Computed values

wurtzite Al$_{0.75}$Sc$_{0.25}$N(0001) capacitor with B-terminated ZrB$_{2}$(0001) electrodes under short-circuit boundary conditions, 8 cation planes thick, ordered alloy with zigzag chains of the rarer cation, AlB2-type ZrB2 strained to fit the film, abrupt single-domain model, at the interface that the polarization points away from by r2SCAN+rVV10 (remark: not checked against measurements) -> areal density of contacts between nitrogen in the film and boron in the electrode 11.1 per nm², smallest interatomic separation between film-side N and electrode-side B 1.57 angstrom, mean interfacial bond length between film N and electrode B 1.59 angstrom, areal density of contacts between scandium in the film and boron in the electrode 16.7 per nm², smallest interatomic separation between film-side Sc and electrode-side B 2.62 angstrom, mean interfacial bond length between film Sc and electrode B 2.78 angstrom
shorted MIM structure with cobalt-terminated CoAl(001) plates and a (001)-oriented P4mm KNbO$_{3}$ insulator, 17 cation-containing layers counted from one interface to the other in the polarization direction, KO facing the electrodes, CoAl of CsCl type strained into registry with the film, atomically abrupt, monodomain by r2SCAN+rVV10 (remark: not checked against measurements) -> local density of states at the Fermi energy in cation plane 1 0.044 per eV per cation, local density of states at the Fermi energy in cation plane 2 0.022 per eV per cation, local density of states at the Fermi energy in cation plane 3 0.00094 per eV per cation, local density of states at the Fermi energy in cation plane 4 0.0011 per eV per cation, local density of states at the Fermi energy in cation plane 5 2e-05 per eV per cation, local density of states at the Fermi energy in cation plane 6 0.00012 per eV per cation
H-free amorphous silicon oxycarbide with 9 at.% C (Si$_{42}$C$_{10}$O$_{64}$ model), one CO2 molecule, static, min.-energy site, 1 cell, d(center–nearest atom) = 2.86 Å in pristine glass, min. contact d(C···O) = 2.86 Å by r2SCAN+rVV10 (remark: the glass is a bond-switching model; for the intact gas, which may also react with the glass) -> molecular Bader charge -0.01 e, maximum intramolecular bond length d$_{max}$ 1.170 angstrom, largest atomic displacement u$_{max}$ (glass atoms only) 0.02 angstrom, deformation energy of the glass 0.01 eV
bare Cu(111) slab, (cyclopentadienyl)tris(dimethylamido)hafnium adsorbed on a full inhibitor layer of 1,2,4-triazole (bound by triazole → C2H2N3* + ½ H2; 5.4 per nm²), less one molecule per cell,, 1.48 nm² supercell by transition-state theory on optB88-vdW//r2SCAN+rVV10 (remark: not checked against measurements; the inhibitors move aside, over an unknown barrier; with estimated vibrations) -> activation energy for molecular desorption from the Arrhenius equation at 250 °C 1.51 eV, log10 of the rate coefficient for molecular desorption in s⁻¹ at 150 °C 1.5, log10 of the rate coefficient for molecular desorption in s⁻¹ at 250 °C 5.0, log10 of the rate coefficient for molecular desorption in s⁻¹ at 350 °C 7.3
adsorbate-free amorphous Al$_{2}$O$_{3}$, reaction AlCl3(NH3)2* + 3 H* (on O) → Al vacancy holding 3 H + AlCl3(NH3)2(g) at a top Al atom (originally bonded to 3 O), 1.11 nm² surface cell by HSE06-D3(BJ)//r2SCAN+rVV10 (remark: not checked against measurements; one patch of a glass that a learned potential made) -> energy to desorb the etch product 2.58 eV
Ge(100)-(2×1), with one H on each dimer atom, etch step (*Ge)2(*GeH)GeF + HF(g) + NH3(g) → (*Ge)(*GeH)GeF2 + *GeH + NH3(g) (HF breaking the Ge-Ge back bond, with NH3 as the proton's relay), 1.28 nm² cell by RPBE//r2SCAN+rVV10 (remark: r2SCAN+rVV10 missed its lab check on barriers; a higher saddle may lie on the way; the saddle covers only a later part of the step; the saddle covers only part of the step) -> E$_{a}$,rev (from adsorbed products) 0.58 eV
a-Si$_{3}$N$_{4}$ with 4.3 NH$_{2}$/nm² and 4.3 NH/nm², MoOF4 adsorbed on a full inhibitor layer of acetylacetone (enol) (bound by Hacac + NH2* → C5H7O2* + NH3; 3.4 per nm²), 1.16 nm² supercell by HSE06-D3(BJ)//r2SCAN+rVV10 (remark: not checked against measurements; one patch of a glass that a learned potential made; the slab has a lower form) -> molecular adsorption energy (negative if bound) -1.23 eV
gas-phase reaction VCl3(hmds) → VCl3 + hmds, hmds: bis(trimethylsilyl)amido by ωB97M(2)//PBE0-D3(BJ) (remark: not checked against measurements) -> bond strength as the dissociation enthalpy at T = 298 K 345.8 kJ mol⁻¹
bare W(110), reaction [C5H7O2]* + Zr(NMe2)4 → NMe2* + [C5H7O2]Zr(NMe2)3* (Zr(NMe2)4 = tetrakis(dimethylamido)zirconium) at a full inhibitor layer of acetylacetone (enol) (bound by Hacac → C5H7O2* + ½ H2; 2.7 per nm²), 1.48 nm² cell by r2SCAN+rVV10 (remark: not checked against measurements; a higher saddle may lie on the way) -> ΔE‡ relative to the separated reactants 2.20 eV, activation barrier relative to the adsorbed state 2.98 eV
reaction MoFCl(g) → MoCl(g) + F(g) by CCSD(T)//ωB97X-D3(BJ) (remark: not checked against measurements) -> ΔE$_{diss}$(0 K) 5.10 eV
thermal ALD of Ru on Ru(0001) using sequential CpRu(CO)2Me, O$_{2}$ and NH$_{3}$ pulses, doses: 10 Pa for 2 s then 100 Pa for 10 s then 100 Pa for 10 s, with 5 s purges by a mean-field microkinetic model on RPBE//rev-vdW-DF2 (worse than guessing on published processes) (remark: this model missed its lab check; the model has no sink for the precursor's carbon, so any that stays limits growth; etching; that may be false, as this functional puts deposition too far uphill; etching may be this functional's error) -> net growth per cycle (GPC) of Ru at 400 °C -0.20 atoms/nm²
clean TiN(100) surface, reaction CF3C2H4SH → C3H4F3S* + H* (by S-H scission, on the surface's metal atoms), 10 Pa gas pressure, 1.16 nm² cell by transition-state theory on rev-vdW-DF2//r2SCAN+rVV10 (remark: this method missed its lab check on sticking probabilities; a structure isn't fully relaxed) -> activation energy for reaction out of the adsorbed state from the Arrhenius equation at 250 °C 0.47 eV, log k (base 10, k in s⁻¹) for the surface reaction from the adsorbed state at 250 °C 8.7, log10 of the reverse rate constant in s⁻¹ at 250 °C 6.6, log10 of the reaction probability per surface collision at 250 °C -2.2